First-principles data

When AgAl5 [C2/m] is calculated with MACE-MPA-0 (machine-learned potential), the lowest optical phonon at the zone centre (negative if imaginary) is 68.80 cm⁻¹.
We ran PET-OMAD-S (machine-learned potential) on CdCu4S5 [R3m] and found that its lowest optical phonon at the zone centre (negative if imaginary) is 33.49 cm⁻¹.
When Na2BaSi4 [Ima2] is calculated with PET-OMat-S (machine-learned potential), the lowest optical phonon at the zone centre (negative if imaginary) is 15.33 cm⁻¹.
When cubic K3Bi [Fm-3m] (-1% uniaxial strain along [110]) is calculated with DFT (r2SCAN), the lowest optical phonon at the zone centre (negative if imaginary) is 55.61 cm⁻¹.
We ran RPBE on CaHg5 [P6/mmm] and found that its lowest optical phonon at the zone centre (negative if imaginary) is -32.13 cm⁻¹.
When C [Fd-3m] (+1% biaxial strain in the (111) plane, other dimensions held) is calculated with non-SCC DFTB (tight binding), the lowest optical phonon at the zone centre (negative if imaginary) is 1309 cm⁻¹.
We ran DFT-PBEsol on RuNiAl2 [P4/mmm] ((001) plane strained biaxially by -3%) and found that its lowest optical phonon at the zone centre (negative if imaginary) is 180.8 cm⁻¹.
When WNbCuAl5 [P4/mmm] is calculated with SevenNet-l3i5 (machine-learned potential), the lowest optical phonon at the zone centre (negative if imaginary) is 67.02 cm⁻¹.
We ran PET-OMat-S (machine-learned potential) on rhombohedral rubidium germanium iodide and found that its lowest optical phonon at the zone centre (negative if imaginary) is 13.31 cm⁻¹.
We ran PBE+D3(BJ) on Ge2CO2 [I-4m2] and found that its lowest optical phonon at the zone centre (negative if imaginary) is 161.5 cm⁻¹, its mean electronic relative permittivity is 5.024 and its long-wavelength refractive index (mean over directions) is 2.241.
We ran DFT-PBEsol on AlGaAs2 [P-4m2] ((001) plane strained biaxially by +0.8%) and found that its lowest optical phonon at the zone centre (negative if imaginary) is 58.78 cm⁻¹.
We ran DFT-PBE on Cs3NbO8 [I-42m] and found that its lowest optical phonon at the zone centre (negative if imaginary) is 32.91 cm⁻¹, its mean electronic relative permittivity is 2.840, its long-wavelength refractive index (mean over directions) is 1.685 and its birefringence (extraordinary less ordinary index) is -0.013.
When AgHTa2O6 [R3] is calculated with SevenNet-l3i5 (machine-learned potential), the lowest optical phonon at the zone centre (negative if imaginary) is -1399 cm⁻¹.
We ran PET-OMat-S+D3(BJ) (machine-learned potential) on CdHgTe2 [P3m1] ((0001) plane strained biaxially by +2%) and found that its lowest optical phonon at the zone centre (negative if imaginary) is 21.87 cm⁻¹.
We ran MACE-MPA-0 (machine-learned potential) on γ-titanium aluminide (+2% strain along [100], no Poisson relaxation) and found that its lowest optical phonon at the zone centre (negative if imaginary) is 220.6 cm⁻¹.
We ran SevenNet-0+D3(BJ) (machine-learned potential) on Hf3S4Se2 [Cm] and found that its lowest optical phonon at the zone centre (negative if imaginary) is 56.94 cm⁻¹.